[r2SCAN meta-GGA] β-CaB4O7, Zn dopant on a B site (site 2 of 2), 1/16 substitution: computed largest energy gap near the Fermi level = 6.379 eV, computed E_gap (HOMO-LUMO) = 0.319 eV